First-principles data

Compound & System & Method & Remark & Lower limit of log10 of the uptake rate on W(110) over that on fluorinated Si3N4 (250 °C) & Lower limit of log10 of the uptake rate on W(110) over that on fluorinated Si3N4 (350 °C) & Upper limit of log10 of the uptake rate on W(110) over that on fluorinated Si3N4 (250 °C) & Upper limit of log10 of the uptake rate on W(110) over that on fluorinated Si3N4 (350 °C) \\
\hline
bare W(110) versus amorphous Si3N4 with 4.3 F and 4.3 NH per nm² & initial uptake of tetrakis(dimethylamido)hafnium after the inhibitor (dimethylamino)trimethylsilane (100 Pa; a layer with a one-molecule gap in each cell wherever it stays), precursor at 10 Pa & transition-state theory on optB88-vdW//r2SCAN+rVV10 (no better than guessing on published processes) & r2SCAN+rVV10 missed its lab check on sticking probabilities; first steps on ideal surfaces, not a film's selectivity; one patch of a glass that a learned potential made; the limits are for a further step that takes 1 s or no time; the slab has a lower form; this approach missed its lab check on selectivity; uptake on W(110) may be too high & 0.1 & 1.1 & 1.9 & 3.2 \\